Simulation summary

Formula, Case, Functional, Remark, Nuclear quadrupole coupling constant C_Q of ⁷¹Ga [MHz]
amorphous InGaZnO4 (cooled at 270 K/ps), "Ga atom (bonded to 5 O at 1.84 to 2.15 Å) (the higher in coupling of 2 such), defect-free, quenched sample 3", r2SCAN with semicore states, "such values missed their lab check; a learned potential made the glass; the sign means little, as η is near 1", -9.7